Computed values

compound; symmetry; functional; incompressibility [GPa]
NbHf3C2As2; P3m1; r²SCAN; 189
Zn2Ag2Ba; I4/mmm; r²SCAN; 51
A-site-ordered perovskite Mn4Cu3BiO12; -; r2SCAN+U; 214
CsReH5P3O12; P-1; r²SCAN; 22
SnRhRuMg; F-43m; r²SCAN; 172
GaCuPd4P; P4/mmm; r²SCAN; 174
Fe2MoO4; C2/m; r2SCAN+U; 183
Cr8MnZn3Se16; R3m; r²SCAN; 78
GaO; P41212; r²SCAN; 101
Pd6GaAs; P4/mmm; r²SCAN; 174
Co2La2Te; P6_3/mmc; r²SCAN; 68
La4Pd3Cu; Pmm2; r²SCAN; 64
Cu6Ca2Sr; P6/mmm; r²SCAN; 56
AgNi6Y12; Im-3; r²SCAN; 55
C16H12CuN4O4; C2/c; r2SCAN+rVV10; 11
BaYAuSe3; Cmcm; r2SCAN+rVV10; 54